Calculated properties

- potassium arsenide (K3As) in P6_3/mmc, (0001) surface plane, outermost layer K, subsurface KAs, from the bulk band edges: r2SCAN+rVV10 ionization potential 2.26 eV
- BeSnAsP in Cc, (001) surface, ending in half a plane of AsP over BeSn: DFT (r2SCAN) mean surface energy 0.99 J/m², empty surface states below conduction bottom 0.48 eV, mean tensile surface stress averaged over directions 1.0 N/m
- pyrochlore lutetium stannate, lutetium vacancy: r2SCAN with HSE06 band edges emission width at 300 K (electron capture at charge -2) 0.66 eV
- MgV1.75Al0.25O4 in I41/a, random alloy: hybrid DFT (HSE06) calculated band gap 2.75 eV